DFT-r2SCAN run on InVO4 [Cmcm], Se substituting for V, 1 in 6 finished: substitution energy = 7.87 eV
HSE06+D3(BJ) run on BiSb3Te3 [C2/m, monoclinic], substitutional Se impurity at the Te site (next to 3 Bi and 3 Sb), 1 of 18 replaced (remark: doubtful: it includes the strain energy of another functional's geometry) finished: substitution energy = -0.24 eV
DFT-HSE06 run on Lu2S2Te [Immm, orthorhombic], substitutional Cl impurity at the S site, 1 of 10 replaced (remark: doubtful: it includes the strain energy of another functional's geometry) finished: substitution energy = 1.27 eV
SCAN+rVV10 run on In2AlN2P [Pm, monoclinic], substitutional Se impurity at the P site (next to 4 In), 1 of 4 replaced (remark: doubtful: it includes the strain energy of another functional's geometry) finished: substitution energy = -0.02 eV
SOGGA run on LaRh2NiB [P2/m, monoclinic], substitutional Fe impurity at the Ni site, 1 of 6 replaced (remark: doubtful: it includes the strain energy of another functional's geometry) finished: substitution energy = 0.90 eV
r2SCAN+SOC run on Ti6PdAu [Pm-3, cubic], substitutional Cu impurity at the Pd site, 1 of 4 replaced finished: substitution energy = 1.17 eV
DFT-PBEsol run on Y2RuAgC [P4/mmm, tetragonal], substitutional Pt impurity at the Ag site, 1 of 6 replaced finished: substitution energy = -1.03 eV
DFT-PBEsol run on hexagonal LiO [P63/mmc, hexagonal], substitutional Sc impurity at the Li site (site 1 of 2), 1 of 16 replaced finished: substitution energy = -3.44 eV
MS0 run on WOCl4 [I4, tetragonal], substitutional Ta impurity at the W site, 1 of 5 replaced (remark: doubtful: it includes the strain energy of another functional's geometry) finished: substitution energy = -1.00 eV
MS-PBEl run on HfNi3Zn2 [P-3m1, trigonal], substitutional In impurity at the Zn site (next to 3 Hf, 8 Ni and 3 Zn), 1 of 12 replaced (remark: doubtful: it includes the strain energy of another functional's geometry) finished: substitution energy = 0.31 eV
DFT-r2SCAN run on Sc5Ge3 [P63/mcm, hexagonal], substitutional vanadium impurity at the Ge site, 1 of 12 replaced finished: substitution energy = 3.50 eV
PET-MAD-S 1.6 (machine-learned potential) run on Cd3SeTe2 [Cm, monoclinic], substitutional Sb impurity at the Te site (site 3 of 4), 1 of 12 replaced finished: substitution energy = 1.44 eV
r2SCAN+rVV10 run on TiNb6Ga [Amm2, orthorhombic], substitutional Hf impurity at the Ti site, 1 of 4 replaced finished: substitution energy = 0.16 eV
DFT-HSE06 run on HfRhPtAl [I-4m2, tetragonal], substitutional Si impurity at the Al site, 1 of 8 replaced finished: substitution energy = 1.09 eV
rVV10 run on SbAsS3 [Pnma, orthorhombic], substitutional Br impurity at the S site (2-fold site), 1 of 24 replaced (remark: doubtful) finished: substitution energy = 0.11 eV
DFT-r2SCAN run on Ti2TaCo7Pt2 [P2/m, monoclinic], substitutional Cu impurity at the Co site (next to 8 Co, 2 Ta and 2 Ti), 1 of 14 replaced finished: substitution energy = -1.12 eV
DFT-r2SCAN run on MgCd3Hg2Te6 [P1], In substituting for Hg (site 1 of 2), 1 in 4 finished: substitution energy = 0.15 eV
MACE-MPA-0 (machine-learned potential) run on Ca3Pt2Ga4 [C2/m, monoclinic], substitutional Au impurity at the Pt site, 1 of 6 replaced finished: substitution energy = 0.64 eV
MACE-MPA-0 (machine-learned potential) run on Ag3In [C2/m, monoclinic], substitutional Zn impurity at the In site, 1 of 8 replaced finished: substitution energy = 0.13 eV
vdW-DF-C09 run on InGaZnO4 [R3m, rhombohedral], substitutional As impurity at the Ga site, 1 of 4 replaced (remark: doubtful: it includes the strain energy of another functional's geometry) finished: substitution energy = 3.51 eV
DFT-PBEsol run on beta1-Cu3Al, substitutional Hf impurity at the Al site, 1 of 8 replaced finished: substitution energy = 1.03 eV
r2SCAN+rVV10 run on Ti5TaIr2 [P-4m2, tetragonal], substitutional Ni impurity at the Ir site, 1 of 8 replaced finished: substitution energy = 1.79 eV
DFT-PBEsol run on Zr2Cu2P3 [P-1, triclinic], substitutional Sb impurity at the P site (next to 4 Cu and 3 Zr), 1 of 12 replaced finished: substitution energy = 1.92 eV
WC run on Zr2Ni12Si7 [P-3], Cu substituting for Si (6-fold site), 1 in 14 (remark: doubtful: it includes the strain energy of another functional's geometry) finished: substitution energy = 1.99 eV